ordered GaP0.5As0.5 (space group #31), -2% biaxial strain in the (001) plane by DFT-r2SCAN → reciprocal of the direction-averaged inverse hole effective mass 0.191 m_0, strain energy Es 7.748 meV atom⁻¹, average in-plane normal stress (+ tensile, − compressive) -2.962 GPa
ordered InSe0.75S0.25 (space group #160), at 2 GPa by r2SCAN+D3(BJ) → reciprocal of the direction-averaged inverse hole effective mass 0.191 m_0
ordered Ba0.5Ca0.5TiO3 (space group #123) by DFT-r2SCAN (remark: doubtful) → reciprocal of the direction-averaged inverse hole effective mass 1.214 m_0
ZnBi2SnO6 (space group #8) by r2SCAN+rVV10 → reciprocal of the direction-averaged inverse hole effective mass 1.139 m_0
ditin trioxide (space group #14), on the lattice of Pb2O3 by DFT-PBEsol → reciprocal of the direction-averaged inverse hole effective mass 1.560 m_0
hafnium germanate (space group #115), at 16 GPa by DFT (LDA) (remark: doubtful) → reciprocal of the direction-averaged inverse hole effective mass 1.467 m_0
InAl5N6 (space group #156), on the lattice of InGa5N6 by DFT-PBEsol → reciprocal of the direction-averaged inverse hole effective mass 0.726 m_0
GeSiN2O (space group #9), -1.5% biaxial strain in the (010) plane by DFT (LDA) (remark: doubtful) → reciprocal of the direction-averaged inverse hole effective mass 2.159 m_0
Ga3Al3NAs5 (space group Pmm2), +1.6% biaxial strain in the (001) plane, other dimensions held by optB88-vdW → reciprocal of the direction-averaged inverse hole effective mass 0.119 m_0
WMoO6 (space group Amm2) by RPBE (remark: doubtful) → reciprocal of the direction-averaged inverse hole effective mass 1.829 m_0
ordered Hf0.25Zr0.75O2 (space group #21), +1.5% biaxial strain in the (100) plane by DFT-r2SCAN (remark: doubtful) → reciprocal of the direction-averaged inverse hole effective mass 1.257 m_0
Sb2Se2Te, atomically thin sheet, -1.6% biaxial strain in its plane by DFT (LDA) → reciprocal of the direction-averaged inverse hole effective mass 0.224 m_0, strain energy Es 4.519 meV atom⁻¹, average in-plane stress (tensile positive) -1.577 N/m
Al2InN3 (space group #164), +1% biaxial strain in the (0001) plane by PBEsol+D3 → reciprocal of the direction-averaged inverse hole effective mass 0.790 m_0
InSc3N4 (space group P-6m2), +1.5% shear strain between [11-20] and [0001] by DFT-PBE → reciprocal of the direction-averaged inverse hole effective mass 0.285 m_0, strain energy Es 1.067 meV atom⁻¹, tangential stress 1.628 GPa
ordered Sn0.75Ge0.25O2 (space group #47), -1.5% biaxial strain in the (001) plane, other dimensions held by DFT (LDA) → reciprocal of the direction-averaged inverse hole effective mass 1.517 m_0
BaSrHf2O6 (space group P4/mmm), +2% uniaxial strain along [010], other dimensions held by DFT-r2SCAN → reciprocal of the direction-averaged inverse hole effective mass 1.329 m_0, strain energy Es 5.361 meV atom⁻¹, σ (uniaxial, tension positive) 5.912 GPa
TiSnPt2S8 (space group #12), +3.6% biaxial strain in the (001) plane, other dimensions held by GFN1-xTB (tight binding) (remark: doubtful: it relaxed to a cell whose proportions differ from the given one's by over 8%) → reciprocal of the direction-averaged inverse hole effective mass 0.942 m_0, strain energy Es 11.33 meV atom⁻¹, average in-plane normal stress (+ tensile, − compressive) 2.543 GPa
zircon-type lutetium vanadate (space group #141), +3% uniaxial strain along [001] by DFT-r2SCAN → reciprocal of the direction-averaged inverse hole effective mass 4.987 m_0, strain energy Es 8.808 meV atom⁻¹, σ (uniaxial, tension positive) 7.122 GPa
MnZrO3 (space group #148), on the lattice of MnTiO3 by DFT-r2SCAN (remark: doubtful) → reciprocal of the direction-averaged inverse hole effective mass 2.674 m_0
GeSO3 (space group #11) by DFT-r2SCAN → reciprocal of the direction-averaged inverse hole effective mass 1.541 m_0
YIn2GaO6 (space group #187) by DFT-PBE (remark: doubtful) → reciprocal of the direction-averaged inverse hole effective mass 2.048 m_0
AlB3P4 (space group #215), +1.5% uniaxial strain along [111] by DFT (LDA) → reciprocal of the direction-averaged inverse hole effective mass 0.304 m_0, strain energy Es 2.441 meV atom⁻¹, σ (uniaxial, tension positive) 4.177 GPa
YGa2N3 (space group #8) by DFT-PBEsol → reciprocal of the direction-averaged inverse hole effective mass 2.381 m_0
ordered Hf0.4Zr0.6O2 (space group #139), +3.6% biaxial strain in the (001) plane, other dimensions held by DFT-PBEsol → reciprocal of the direction-averaged inverse hole effective mass 0.700 m_0, strain energy Es 52.80 meV atom⁻¹, average in-plane normal stress (+ tensile, − compressive) 20.77 GPa
TiZrO4 (space group Pc) by DFT-PBEsol (remark: doubtful) → reciprocal of the direction-averaged inverse hole effective mass 2.741 m_0
ordered W0.5Mo0.5S1.5Se0.5 (space group #8), -3% biaxial strain in the (100) plane by r2SCAN+rVV10 → reciprocal of the direction-averaged inverse hole effective mass 0.888 m_0
TiO2(B) (space group C2/m), +1.5% uniaxial strain along [010], other dimensions held by vdW-DF-cx (remark: doubtful) → reciprocal of the direction-averaged inverse hole effective mass 4.000 m_0; vs experiment: unstrained TiO2 (anatase, I41/amd): hole mass = 0.8 m_e
BeZn3Se4 (space group #160) by DFT-PBEsol → reciprocal of the direction-averaged inverse hole effective mass 0.277 m_0
Ba2TiSnO6 (space group #123), +2.4% uniaxial strain along [001], other dimensions held by DFT-PBE (remark: doubtful) → reciprocal of the direction-averaged inverse hole effective mass 1.363 m_0
ordered MgGe0.5Si0.5O3 (space group #9) by DFT-r2SCAN → reciprocal of the direction-averaged inverse hole effective mass 3.749 m_0
GeSi2O6 (space group #21), at 6 GPa by PBE+D3(BJ) (remark: doubtful) → reciprocal of the direction-averaged inverse hole effective mass 2.344 m_0
BaSnZr2O6 (space group #121) by SCAN (remark: doubtful) → reciprocal of the direction-averaged inverse hole effective mass 1.254 m_0